Calculated properties

Q: What does GGA-PBE give for the (010) BaSnS2 surface [P21/c] (18.0 Å film) (remark: doubtful: it includes the strain energy of another functional's geometry)?
A: The surface energy γ is 0.17 J/m^2.

Task: estimate the PET-OMat-S (machine-learned potential) result for the (11-20) InBAsBi surface [R3m] (6.2 Å film).
Answer: surface energy γ 0.40 J/m^2

Task: estimate the CHGNet 0.3.0 (machine-learned potential) result for the (100) In3Ga2As5 surface [I-4m2] (6.4 Å film).
Answer: surface energy γ 0.20 J/m^2

Q: What does GGA-PBEsol give for the (001) Hf2NbN3 surface [Immm] (9.5 Å film)?
A: The surface energy γ is 2.96 J/m^2.

Task: estimate the revPBE+D3(BJ) result for the (11-20) surface of Si2CGe [R3m] (6.6 Å film) (remark: doubtful: it includes the strain energy of another functional's geometry).
Answer: surface energy γ 1.01 J/m^2

Q: What does GGA-PBE give for the (110) rock-salt LiI surface (17.0 Å film)?
A: The surface energy γ is 0.16 J/m^2.

Q: What does MACE-MPA-0 (machine-learned potential) give for the (100) GaScO3 surface [C2/m] (19.0 Å film)?
A: The surface energy γ is 0.54 J/m^2.

Task: estimate the Stillinger-Weber (force field) result for the (010) Zn6SSe5 surface [Cm] (18.1 Å film).
Answer: surface energy γ 0.96 J/m^2

Q: What does PBEsol+D3(BJ) give for the (11-20) CdZnS2 surface [R3m] (4.0 Å film) (remark: doubtful: it includes the strain energy of another functional's geometry)?
A: The surface energy γ is 0.54 J/m^2.

Q: What does PET-OMat-S (machine-learned potential) give for the (100) FeB-type HfSi surface (6.8 Å film)?
A: The surface energy γ is 2.31 J/m^2.

Q: What does r²SCAN give for the (11-20) surface of CaGeSi [R3m] (7.8 Å film)?
A: The surface energy γ is 1.04 J/m^2.

Task: estimate the GGA-PBE result for the (010) MgHf2O5 surface [Cmcm] (10.3 Å film).
Answer: surface energy γ 1.65 J/m^2

Q: What does PET-OMat-S+D3(BJ) (machine-learned potential) give for the (010) surface of LaAsTe [Pnma] (4.1 Å film)?
A: The surface energy γ is 0.98 J/m^2.

Task: estimate the GGA-PBE result for the (010) TiNbAl6 surface [C2/m] (7.7 Å film).
Answer: surface energy γ 1.90 J/m^2

Q: What does GGA-PBEsol give for the (010) surface of LaPt2GeSi [Pmm2] (15.1 Å film)?
A: The surface energy γ is 1.23 J/m^2.

Q: What does WC give for the (100) FeNiB2 surface [Pmn21] (9.2 Å film) (remark: doubtful: it includes the strain energy of another functional's geometry)?
A: The surface energy γ is 3.29 J/m^2.

Task: estimate the PBE+D3(BJ) result for the (100) surface of LaAlO3 [I4/mcm] (10.8 Å film) (remark: doubtful: it includes the strain energy of another functional's geometry).
Answer: surface energy γ 1.64 J/m^2

Q: What does MACE-MPA-0 (machine-learned potential) give for the (11-20) In2CS surface [P3m1] (5.7 Å film)?
A: The surface energy γ is 0.60 J/m^2.

Task: estimate the GGA-PBEsol result for the (100) SrBr2 surface [Pnma] (11.5 Å film) (remark: doubtful: it includes the strain energy of another functional's geometry).
Answer: surface energy γ 0.15 J/m^2

Task: estimate the r²SCAN result for the (010) TaNbAsP surface [Imm2] (6.8 Å film) (remark: doubtful: it includes the strain energy of another functional's geometry).
Answer: surface energy γ 2.54 J/m^2

Q: What does PET-OMat-S (machine-learned potential) give for the (100) surface of HfNiGeSi [Pmn21] (7.8 Å film)?
A: The surface energy γ is 1.29 J/m^2.

Q: What does GGA-PBE give for the (311) In surface [Fm-3m] (10.1 Å film)?
A: The surface energy γ is 0.34 J/m^2.
In experiments on In (phase not stated), the mean surface energy is 0.674 J/m² (high temperature, printed temperature unit doubtful).

Q: What does SevenNet-0 (machine-learned potential) give for the (001) surface of MnFeGaAs [P21] (9.4 Å film)?
A: The surface energy γ is 0.92 J/m^2.

Task: estimate the GGA-PBE result for the (10-10) NiFe surface [R-3m] (3.6 Å film).
Answer: surface energy γ 2.21 J/m^2

Task: estimate the r²SCAN result for the (001) Pt2Mo-type VNi2 surface [Immm] (15.0 Å film) (remark: doubtful: it includes the strain energy of another functional's geometry).
Answer: surface energy γ 2.97 J/m^2

Q: What does GGA-PBEsol give for the (001) CoNiGeSi surface [P21] (13.6 Å film)?
A: The surface energy γ is 1.60 J/m^2.

Q: What does CHGNet 0.3.0 (machine-learned potential) give for the (10-10) NiAs-type CrTe surface (3.5 Å film)?
A: The surface energy γ is 0.36 J/m^2.

Task: estimate the GGA-PBE result for the (11-20) TiAl surface [P-6m2] (8.5 Å film) (remark: doubtful: it includes the strain energy of another functional's geometry).
Answer: surface energy γ 1.49 J/m^2

Task: estimate the LDA result for the (10-10) Mg2ZnO3 surface [P-3m1] (5.1 Å film).
Answer: surface energy γ 2.00 J/m^2

Task: estimate the PBE+D3 result for the (110) MgAg2Al surface [Fm-3m] (6.9 Å film) (remark: doubtful: it includes the strain energy of another functional's geometry).
Answer: surface energy γ 1.22 J/m^2

Task: estimate the SevenNet-l3i5 (machine-learned potential) result for the (100) Pb3SSeTe surface [I4mm] (4.4 Å film).
Answer: surface energy γ 0.12 J/m^2

Task: estimate the GGA-PBE result for the (11-20) RbTlSnF6 surface [P3m1] (6.2 Å film).
Answer: surface energy γ 0.17 J/m^2